{"compound": "hydroxylated monoclinic HfO2(-111), with 2.3 terminal OH and 2.3 bridging OH per nm²", "system": "reaction [C4H9S]* + MoO2Cl2 → Cl* + [C4H9S]MoO2Cl* at a full inhibitor layer of butanethiol (bound by BuSH + OH* → C4H9S* + H2O; 3.8 per nm²), less one molecule per cell,, 1.31 nm² cell, gas at 10 Pa", "method": "transition-state theory on HSE06-D3(BJ)//r2SCAN+rVV10", "remark": "not checked against measurements; from a constrained structure, not a true saddle; in the adsorbed product the ligand only bridges to the surface; the product can fall back, so it assumes a further step that takes 1 s; the separated products may be too high; with estimated vibrations", "common logarithm of the net per-site reaction rate in s⁻¹ at 250 °C, competition from other reactions ignored": -2.2, "common logarithm of the net per-site reaction rate in s⁻¹ at 400 °C, competition from other reactions ignored": -1.7, "common logarithm of the net per-site reaction rate in s⁻¹ at 550 °C, competition from other reactions ignored": -2.0}